First-principles data

Ba2ZnSb2 (Ibam), biaxial ε∥ = +1%, (001) plane / PBEsol / theoretical VBM–CBM gap: 0.32 eV
GeSi3 (Cm), -2% uniaxial strain parallel to [001] / Tersoff (force field) / energy relative to the unstrained structure: 2.458 meV per atom / σ (uniaxial, tension positive): -1.730 GPa
barium iron tantalate (Ba2FeTaO6) (Fm-3m) / PBEsol (remark: doubtful) / theoretical VBM–CBM gap: 0.23 eV
Cs2CuInI6 (Fm-3m), at 2 GPa / r2SCAN / lowest zone-center optical phonon frequency (negative if imaginary): -44.46 cm-1